| formula | symmetry | method | energy of formation [eV per atom] |
|---|---|---|---|
| Sc10CoRu | P-1 | MACE-MPA-0 (machine-learned potential) | -0.15 |